First-principles data

[r²SCAN+rVV10] Pb3 Sn1 Te4(110) in #123: valence band maximum below the vacuum level = 4.53 eV
[r²SCAN] ordered Ga0.5Al0.5N in #26: V/N = 10.9 Å^3/atom